Crystal; Symmetry; Case; Method; Result
TaMoCN; P-6m2; Cl substituting for N, 1 in 8; DFT (PBEsol); density of states within about 0.4 eV of the Fermi level 0.442 states/eV per atom
WVS4; P-6m2; As substituting for S (next to 3 W), 1 in 16; DFT (PBE); "density of states within about 0.4 eV of the Fermi level 0.437 states/eV per atom; spin polarisation near the Fermi level -17.72 %; net spin moment of the cell 2.749 μB; largest spin moment on one atom 0.654 μB"
TiWTa2Ge4Si4; C222; -; WC; density of states within about 0.4 eV of the Fermi level 0.356 states/eV per atom
Au10SbAs; R32; -; DFT (PBE); density of states within about 0.4 eV of the Fermi level 0.329 states/eV per atom
Fe3Co5Pt2; P4/mmm; point defect Ga_Co (8-fold site), 1 in 20; DFT (PBE); "density of states within about 0.4 eV of the Fermi level 0.870 states/eV per atom; spin polarisation near the Fermi level -55.85 %; net spin moment of the cell 69.11 μB; largest spin moment on one atom 2.740 μB"
Nb2Cd3Sb2P2; Cmm2; -; DFT (r2SCAN); density of states within about 0.4 eV of the Fermi level 0.601 states/eV per atom
Ba2SrPt3Sb3; R32; -; DFT (r2SCAN); density of states within about 0.4 eV of the Fermi level 0.516 states/eV per atom
Ni2TlSe2; I4/mmm; Cl substituting for Se, 1 in 10; DFT (PBE); density of states within about 0.4 eV of the Fermi level 0.696 states/eV per atom
NbWMo2Se8; P-6m2; neutral Se vacancy (site 3 of 4), 36-atom cell; GFN1-xTB (tight binding); density of states within about 0.4 eV of the Fermi level 0.373 states/eV per atom
NbSi7C8; P3m1; -; DFT (LDA); density of states within about 0.4 eV of the Fermi level 0.127 states/eV per atom
B2 NiAl; -; point defect Ga_Al, 12.5% Ga; DFT (PBEsol); density of states within about 0.4 eV of the Fermi level 0.451 states/eV per atom
Nb2WCN2; P3m1; point defect V_C^0, 24-atom cell; DFT (PBE); density of states within about 0.4 eV of the Fermi level 0.363 states/eV per atom